First-principles data

We ran r2SCAN+rVV10 on a substitutional Si impurity at the Ga site in Co₇Ga (space group Fm-3m, no. 225) (1 in 4) (remark: doubtful) and found that its net spin moment of the cell is 46.78 μB.
When the neutral In vacancy (next to 3 As and 1 S) in In₅As₃S₃ (space group Pm, no. 6) (33-atom cell) is calculated with r2SCAN (remark: doubtful: the moment doesn't fit the electron count, so bands are partly filled on this k-mesh), the net spin moment of the cell is 0.667 μB and the largest spin moment on one atom is 0.143 μB.
We ran r2SCAN+rVV10 on a substitutional W impurity at the Mo site (site 2 of 2) in Cu₃Mo₂O₉ (space group P-1, no. 2) (1 in 4) and found that its net spin moment of the cell is 6 μB and its largest spin moment on one atom is 0.702 μB.
When a substitutional Ni impurity at the Au site in Rb₃AuSn₄ (space group Pmmn, no. 59) (1 in 4) is calculated with r2SCAN, the net spin moment of the cell is 0.996 μB and the largest spin moment on one atom is 0.565 μB.
When a neutral Na vacancy (site 2 of 2) in Na2MnSiO4 (space group Pc) (32-atom cell) is calculated with r2SCAN, the net spin moment of the cell is 19 μB and the largest spin moment on one atom is 4.095 μB.
We ran PBEsol+SOC on Ge substituting for Bi in NaMnBi (space group P4/nmm) (1 in 8) (remark: doubtful) and found that its net spin moment of the cell is 0.065 μB, its largest spin moment on one atom is 3.666 μB and its largest orbital moment on one atom, in size is 0.104 μB.
When neutral antisite I on the Ge sublattice in CsGeBrI₂ (space group P1, no. 1) (30-atom cell) is calculated with HSE06 (remark: doubtful), the net spin moment of the cell is 0.250 μB and the largest spin moment on one atom is 0.097 μB.
We ran HSE06 on the neutral C vacancy (site 1 of 4) in ZrNb₄CrC₆ (space group P2/m, no. 10) (24-atom cell) (remark: not the ground state; doubtful: the result may owe much to the strain of another method's geometry) and found that its net spin moment of the cell is 4.458 μB and its largest spin moment on one atom is 2.478 μB.